DFT results

tetragonal yttrium titanium nickel germanide Y2TiNi4Ge3 (P-4m2, no. 115) | DFT-r2SCAN | average QTAIM atomic volume of Y 15.0 Å³ | average QTAIM atomic volume of Ti 11.4 Å³ | average QTAIM atomic volume of Ni 15.7 Å³ | average QTAIM atomic volume of Ge 18.6 Å³
triclinic CuRb4Ge2O7 (P-1, no. 2) | r2SCAN+U | average QTAIM atomic volume of Rb 26.7 Å³ | average QTAIM atomic volume of Cu 14.8 Å³ | average QTAIM atomic volume of Ge 8.3 Å³ | average QTAIM atomic volume of O 18.1 Å³
monoclinic potassium cerium chloride K2CeCl8 (C2/m, no. 12) | r2SCAN+rVV10 | average QTAIM atomic volume of K 21.3 Å³ | average QTAIM atomic volume of Ce 17.6 Å³ | average QTAIM atomic volume of Cl 33.8 Å³
cubic Y-Sc-Ag compound YScAg2 (Fm-3m, no. 225) | DFT-r2SCAN | average QTAIM atomic volume of Y 16.2 Å³ | average QTAIM atomic volume of Sc 13.2 Å³ | average QTAIM atomic volume of Ag 29.2 Å³
WMoSe4 (P-3m1) | r2SCAN+rVV10 | average QTAIM atomic volume of W 14.2 Å³ | average QTAIM atomic volume of Mo 13.8 Å³ | average QTAIM atomic volume of Se 24.0 Å³
monoclinic Y-Pt-In compound Y2Pt2In3 (C2/m, no. 12) | DFT-r2SCAN | average QTAIM atomic volume of Y 16.2 Å³ | average QTAIM atomic volume of Pt 27.4 Å³ | average QTAIM atomic volume of In 22.6 Å³
tetragonal hafnium titanium silicide Hf2TiSi2 (P4/mbm, no. 127) | DFT-r2SCAN | average QTAIM atomic volume of Hf 15.5 Å³ | average QTAIM atomic volume of Ti 12.7 Å³ | average QTAIM atomic volume of Si 21.1 Å³
Ta2MoCo9 (P4/mmm) | DFT-r2SCAN | average QTAIM atomic volume of Ta 12.2 Å³ | average QTAIM atomic volume of Mo 12.6 Å³ | average QTAIM atomic volume of Co 11.4 Å³
tetragonal scandium titanium nitride Sc2TiN3 (I4/mmm, no. 139) | DFT-r2SCAN | average QTAIM atomic volume of Sc 8.4 Å³ | average QTAIM atomic volume of Ti 8.2 Å³ | average QTAIM atomic volume of N 13.0 Å³
tetragonal zirconium tin antimonide Zr2SnSb2 (P4/mbm, no. 127) | DFT-r2SCAN | average QTAIM atomic volume of Zr 15.9 Å³ | average QTAIM atomic volume of Sn 28.6 Å³ | average QTAIM atomic volume of Sb 29.9 Å³
triclinic C10H40Mn2N10S6Sn2 (P-1, no. 2) | r2SCAN+rVV10 | average QTAIM atomic volume of N 13.4 Å³ | average QTAIM atomic volume of H 5.3 Å³ | average QTAIM atomic volume of Mn 11.1 Å³ | average QTAIM atomic volume of Sn 18.1 Å³ | average QTAIM atomic volume of C 7.8 Å³ | average QTAIM atomic volume of S 34.9 Å³
Ca2MnTaO6 (P21/c) | r2SCAN+U | average QTAIM atomic volume of Ca 11.4 Å³ | average QTAIM atomic volume of Mn 7.7 Å³ | average QTAIM atomic volume of Ta 8.8 Å³ | average QTAIM atomic volume of O 12.9 Å³